[r²SCAN+U] MnPdF4 (P21/c): maximum on-site magnetic moment = 4.21 μ_B, magnetisation μ0M = 0.47 T, E(lowest non-FM order) − E(FM) = -71 meV per magnetic atom